Computed values

| Compound | Space group | Theory | E_f [eV atom⁻¹] |
|---|---|---|---|
| Sn2LiAg3H4 (tin lithium silver hydride) | C2 | PET-OMat-S (machine-learned potential) | 0.23 |